DFT results

Within PBEsol Born charges, the cell's unreacted Ge-H bonds (7, held in place) around the step Ge-H* + SiMe3(NMe2) → Ge-NMe2* + SiHMe3 on H–Ge(100)(2×1) with one Ge–H bond per dimer atom (simulation cell of 1.3 nm²) (remark: not checked against measurements; rough, from few k-points) is found to have a pre-reaction IR intensity summed over their stretching modes, with the field perpendicular to the surface of 177 km/mol.

Within PBEsol Born charges, the cell's unreacted N-H bonds (23, held in place) around the step N-H* + SiMe3Cl → N-SiMe3* + HCl on β-Si3N4(0001) with 6.0 NH2 and 6.0 NH per nm² (1.5 nm² cell) (remark: not checked against measurements; rough, from few k-points) is found to have a pre-reaction IR intensity summed over their stretching modes, with the field perpendicular to the surface of 249 km/mol.

Within PBEsol Born charges, the cell's unreacted O-H bonds (5, held in place) around the step O-HfCl3* + H2S → O-HfCl2(SH)* + HCl (earlier: HfCl4 binds at O-H and loses Cl as HCl) on SiO2(101) (α-cristobalite, 4.9 single silanols/nm²) (simulation cell of 1.6 nm²) (remark: not checked against measurements; rough, from few k-points) is found to have a pre-reaction IR intensity summed over their stretching modes, with the field perpendicular to the surface of 158 km/mol.

Within PBEsol Born charges, the cell's unreacted O-H bonds (17, held in place) around the step O-HfCl3* + H2O → O-HfCl2(OH)* + HCl (earlier: HfCl4 binds at O-H and loses Cl as HCl) on hydroxyl-terminated α-Al2O3(0001) (15.3 μ-OH/nm²) (simulation cell of 1.4 nm²) (remark: not checked against measurements; rough, from few k-points) is found to have a pre-reaction IR intensity summed over their stretching modes, with the field perpendicular to the surface of 318 km/mol.

The cell's unreacted Si-H bonds (7, held in place) around the step Si-H* + HfCl4 → Si-HfCl3* + HCl on H/4H-SiC(0001) (1 ML, Si on-top sites) (simulation cell of 1.0 nm²) was studied in PBEsol Born charges (remark: not checked against measurements; rough, from few k-points), where its pre-reaction IR intensity summed over their stretching modes, with the field perpendicular to the surface equals 104 km/mol.

The cell's unreacted Si-H bonds (1, held in place) around the step N-H* + HfCl4 → N-HfCl3* + HCl on Si(100)-(2×1), with one NH2 and one H on each dimer, and every NH2 on the same side of the row (1.2 nm² cell) was studied in PBEsol Born charges (remark: not checked against measurements; the product may have lower forms; rough, from few k-points), where its total IR absorption intensity of these bonds' stretches in the step's product state (E-field along the surface normal) equals 7 km/mol.

The cell's unreacted O-H bonds (6, held in place) around the step O-H* + HfCl4 → O-HfCl3* + HCl on hydroxylated MgO(111), with 13.1 bridging OH per nm² (simulation cell of 0.9 nm²) was studied in PBEsol Born charges (remark: not checked against measurements; rough, from few k-points), where its pre-reaction IR intensity summed over their stretching modes, with the field perpendicular to the surface equals 13 km/mol.